Calculated properties

PBE gives VPtSi (F4̄3m, no. 216) (same cell size and shape as VRuSi) an average DOS within approximately ±0.2 eV of the Fermi level of 0.738 states/eV per atom, an average Fermi velocity of 1.874 10⁵ m/s, a degree of spin polarisation around E_F of 90.81 % and a largest single-site spin moment (m_max) of 0.930 μ_B.
Stillinger-Weber (force field) predicts that ZnHg₄S₅ (I4̄m2, no. 119) has a lowest q = 0 optical phonon frequency ν_opt (minus sign if imaginary) of 35.29 1/cm.
PET-OMat-S+D3(BJ) (machine-learned potential) gives calcium iodide (CaI₂) (Pnnm, no. 58) a mean atomic volume of 40 A^3/atom.
PBEsol gives a sheet of HfTi3Se6S2 (on the lattice of HfSn3Se6S2) an ionization energy of 5.8 eV.
rSCAN predicts that CoNiSn (P3m1, no. 156) has a net magnetization of 0.4 Bohr magnetons per atom.
LAK predicts that CrNbVN₃ (P6̄2c, no. 190) (remark: doubtful) has an average DOS within approximately ±0.4 eV of the Fermi level of 0.248 states/eV per atom, a degree of spin polarisation around E_F of 35.44 % and a largest single-site spin moment (m_max) of 1.979 μ_B.
PET-OMAD-S (machine-learned potential) gives ZrCuSiAs (P4/nmm, no. 129) (under biaxial strain of +1% in the (001) plane) a mean atomic volume of 16 A^3/atom.
rigid-ion Morse (force field) gives theta-alumina (C2/m, no. 12) (under biaxial strain of -3% in the (001) plane) a ΔE vs. the undeformed cell of 12.70 meV per atom and a direction-averaged in-plane stress σ_ip (positive for tension) of -6.140 GPa.